| crystal | space group | system | method | remark | enthalpy of formation [eV per atom] | lab value |
|---|---|---|---|---|---|---|
| monoclinic Al6N5P | Cm, No. 8 | - | revTPSS | doubtful: it includes the strain energy of another functional's geometry | -1.14 | - |
| Hg2AsF | P3m1 | - | DFT (PBEsol) | - | -0.38 | - |
| 2H-SiC | - | - | DFT (PBE) | doubtful: it includes the strain energy of another functional's geometry | -0.27 | SiC (phase not stated): formation enthalpy = -15 kcal/mol (298 K) |
| LiCo3Al2O8 | R3m | - | PBE+U | - | -2.22 | - |
| CaNi3Cr4O12 | Im-3 | - | PBE+U | - | -1.89 | - |
| V6GaPb | Pm-3 | - | DFT (PBEsol) | - | 0.02 | - |
| wurtzite AlSb | - | - | SevenNet-0 (machine-learned potential) | - | -0.19 | AlSb (sphalerite, F-43m): formation enthalpy = -12.44 kcal/mol (298 K, extrapolated from 800 K with constant ΔCp, solid-electrolyte emf) |
| hexagonal Rb5NaSe3 | P-62m, No. 189 | - | DFT (PBEsol) | - | -0.91 | - |
| alpha-cristobalite GeO2 | P4_12_12, No. 92 | - | DFT (PBEsol) | - | -1.63 | GeO2 (quartz type, P3121): formation enthalpy = -1.904 eV/atom |
| trigonal Eu2Cu5Si8 | P-3m1, No. 164 | - | PBE+U | - | -0.03 | - |
| hexagonal NiAuCu2In2 | P-6m2, No. 187 | - | PET-OMat-S (machine-learned potential) | - | 0.04 | - |
| GeBi2SeTe3 | - | two-dimensional structure | PET-MAD-S 1.6 (machine-learned potential) | - | -0.24 | - |
| rhombohedral PbHgS2 | R3m, No. 160 | - | rev-vdW-DF2 | - | -0.27 | - |
| Re3FeSi4 | R3 | - | DFT (PBE) | - | -0.33 | - |
| thortveitite-type In2Ge2O7 | C2/m, No. 12 | - | DFT (PBE) | doubtful: it includes the strain energy of another functional's geometry | -1.60 | - |
| rhombohedral MgSnP2 | R3m, No. 160 | - | LDA+SOC | - | -0.23 | - |
| hexagonal ZrWS4 | P-6m2, No. 187 | - | PBE+D3(BJ) | - | -1.14 | - |
| monoclinic W2MnGa12 | Cm, No. 8 | - | DFT (PBE) | - | -0.02 | - |
| trigonal K4Ga4SSe7 | P3m1, No. 156 | - | DFT (r2SCAN) | doubtful: it includes the strain energy of another functional's geometry | -0.15 | - |
| orthorhombic HgCdSSe | Pmm2, No. 25 | - | DFT (PBEsol) | - | -0.38 | - |
| monoclinic ScTaO4 | Pc, No. 7 | - | SevenNet-0 (machine-learned potential) | - | -3.19 | - |
| tetragonal YNbO4 | I-4m2, No. 119 | - | DFT (PBEsol) | - | -3.18 | - |
| orthorhombic Zr2GeSiO8 | Cmm2, No. 35 | - | DFT (PBEsol) | - | -2.73 | - |
| cubic SrTiO3 | Pm-3m, No. 221 | - | SCAN | - | -3.53 | formation enthalpy = -1672.4 kJ/mol (298 K) |